{"formula": "MgN3Nb2", "sg": "P6_3/mcm", "case": "(21-30) face", "xc": "r²SCAN", "surface energy [J m-2]": 2.51}
{"formula": "O2RbSc", "sg": "R-3m", "case": "(0001) face", "xc": "r²SCAN", "surface energy [J m-2]": 0.62}
{"formula": "Li2Ni12Si7", "sg": "P-6", "case": "(21-31) face, nonmagnetic calculation", "xc": "r²SCAN", "surface energy [J m-2]": 1.79}
{"formula": "Ag3Au5", "sg": "Cmmm", "case": "(001) face", "xc": "r²SCAN", "surface energy [J m-2]": 1.04}
{"formula": "Ga2InSb3", "sg": "Cc", "case": "(101) face", "xc": "r2SCAN+rVV10", "surface energy [J m-2]": 0.63}
{"formula": "Cd2MgTe3", "sg": "Imm2", "case": "(010) face", "xc": "r²SCAN", "surface energy [J m-2]": 0.27}
{"formula": "LiMg3Ga3", "sg": "C2/m", "case": "(20-1) surface", "xc": "r²SCAN", "surface energy [J m-2]": 0.71}
{"formula": "Gd2IrRh", "sg": "Fm-3m", "case": "(110) face", "xc": "r²SCAN", "surface energy [J m-2]": 1.35}
{"formula": "Sc3IrO6", "sg": "R-3", "case": "(21-34) surface", "xc": "r²SCAN", "surface energy [J m-2]": 1.53}
{"formula": "monoclinic Li2O3Zr", "sg": "C2/c", "case": "(10-1) face", "xc": "r²SCAN", "surface energy [J m-2]": 0.97}
{"formula": "ringwoodite (Mg2O4Si)", "case": "(110) face", "xc": "r²SCAN", "surface energy [J m-2]": 1.94}
{"formula": "Ca2NaO6Os", "sg": "P2_1", "case": "(110) face", "xc": "r²SCAN", "surface energy [J m-2]": 0.94}
{"formula": "AgIn2SbTe2", "sg": "I-4m2", "case": "(001) surface", "xc": "r2SCAN+rVV10", "surface energy [J m-2]": 0.30}
{"formula": "rhombohedral OPPrZn", "case": "(10-14) face", "xc": "r²SCAN", "surface energy [J m-2]": 0.68}
{"formula": "In5IrMg", "sg": "P4/mmm", "case": "(112) face", "xc": "r²SCAN", "surface energy [J m-2]": 0.54}
{"formula": "B2Ga2O7Sr", "sg": "Cmcm", "case": "(001) face", "xc": "r²SCAN", "surface energy [J m-2]": 1.05}